Simulation summary

SevenNet-l3i5 (machine-learned potential) predicts that VW3CN3 in P3m1 has a cell volume per atom of 10 A^3/atom.
GFN1-xTB (tight binding) gives Pb4SSe2Te in P4/mmm a cell volume per atom of 26 A^3/atom.